Within DFT-PBE, Be2GaTi3 [P-3m1] (remark: doubtful: it includes the strain energy of another functional's geometry) is found to have a heat of formation of -0.2 eV per atom.
GeSi3C3Sn [Cm] was studied in revTPSS (remark: doubtful: it includes the strain energy of another functional's geometry), where its heat of formation equals 0.4 eV per atom.
Within WC, LaYAl₂O₆ [No. 155] is found to have a heat of formation of -3.6 eV per atom.
Within DFT (LDA), HfTe2 [P-3m1] (remark: doubtful: it includes the strain energy of another functional's geometry) is found to have a heat of formation of -0.8 eV per atom.
Fe6Co5Ni [Cmmm] was studied in DFT (r2SCAN), where its heat of formation equals -0.2 eV per atom.
Within DFT-PBE, Bi₈O₈TeSe₃ [No. 12] (remark: doubtful: it includes the strain energy of another functional's geometry) is found to have a heat of formation of -0.9 eV per atom.
Ta₄NbVC₄ [No. 12] was studied in DFT (LDA) (remark: doubtful: it includes the strain energy of another functional's geometry), where its heat of formation equals -0.6 eV per atom.
LiGeNbO₅ [No. 62] was studied in DFT-PBEsol (remark: doubtful: it includes the strain energy of another functional's geometry), where its heat of formation equals -2.3 eV per atom.
W₆Cr₇ [No. 166] was studied in DFT (r2SCAN) (remark: doubtful: it includes the strain energy of another functional's geometry), where its heat of formation equals 0.2 eV per atom.
Within PET-OMAD-S (machine-learned potential), Ga₂Al₂SbAs₃ [No. 42] is found to have a heat of formation of -0.3 eV per atom.
FeNiTe₂ [No. 164] was studied in DFT-PBE (remark: doubtful: it includes the strain energy of another functional's geometry), where its heat of formation equals 0.2 eV per atom.
Within DFT (LDA), Nb₄CN [No. 11] (remark: doubtful: it includes the strain energy of another functional's geometry) is found to have a heat of formation of -0.8 eV per atom.
HfVSi [No. 129] was studied in DFT (r2SCAN), where its heat of formation equals -0.8 eV per atom.
Within DFT-PBEsol, Mg₂SnSiN₄ [No. 4] is found to have a heat of formation of -0.8 eV per atom.
Within DFT-PBEsol, TiAl₂GaO₆ [No. 146] is found to have a heat of formation of -2.7 eV per atom.
ordered SnSe₀.₂₅S₁.₇₅ [No. 156] was studied in MACE-MPA-0+D3(BJ) (machine-learned potential), where its heat of formation equals -0.5 eV per atom.
A sheet of CuInTe₂ [No. 115] (1L nanosheet) was studied in PBE+D3(BJ), where its heat of formation equals 0.1 eV per atom.
Within MACE-MPA-0 (machine-learned potential), LaCoNi₄ [No. 65] is found to have a heat of formation of -0.2 eV per atom. Experimentally, LaCoNi4 (CaCu5 type, P6/mmm) has a formation enthalpy of -147.3 kJ/mol (298 K).
Mg₂ZnCd₃O₆ [No. 8] was studied in DFT-PBE (remark: doubtful: it includes the strain energy of another functional's geometry), where its heat of formation equals -1.5 eV per atom.
SrCaTiSnO₆ [No. 82] was studied in DFT-PBE, where its heat of formation equals -2.7 eV per atom.
Within SevenNet-l3i5 (machine-learned potential), Ni₃Sn₂Sb₂ [No. 12] is found to have a heat of formation of -0.2 eV per atom.
A sheet of Mo₄Se₅STe₂ was studied in DFT-PBEsol, where its heat of formation equals -0.6 eV per atom.
ZrTi₃GaAl₃ [No. 6] was studied in AM05 (remark: doubtful: it includes the strain energy of another functional's geometry), where its heat of formation equals -0.4 eV per atom.
rhombohedral CuScO₂ was studied in MACE-MPA-0 (machine-learned potential), where its heat of formation equals -2.5 eV per atom.